Simulation summary

With WC, we obtain for a neutral vacancy on the O sublattice (V_{O}) (site 2 of 4) in GeO₈Si₂Zn₂ (space group P1̄) (26 atoms per supercell, pure elements as reference) (remark: doubtful: it includes the strain energy of another functional's geometry) a ΔEf of 4.5 eV.